Computed values

- V_Mo in the near-interface region of amorphous HfO<sub>2</sub> on a MoS<sub>2</sub> monolayer, 3.1 Å into the monolayer MoS2 from interface 2, at a site bonded to 6 S: r²SCAN+rVV10 (remark: one site in one model; shallow levels aren't counted; the carrier is trapped on other atoms nearby; a broken-symmetry spin state) stable charge with the Fermi level at the VBM of monolayer MoS2 4 e, stable charge with the Fermi level at the CBM of monolayer MoS2 -3 e
- N-decorated V_S near the interface between amorphous SiO<sub>2</sub> and monolayer MoS<sub>2</sub>, 1.5 Å into the monolayer MoS2 from interface 1: HSE06+D3(BJ) (remark: one site in one model; shallow levels aren't counted) stable charge with the Fermi level at the VBM of monolayer MoS2 1 e, stable charge with the Fermi level at the CBM of monolayer MoS2 -1 e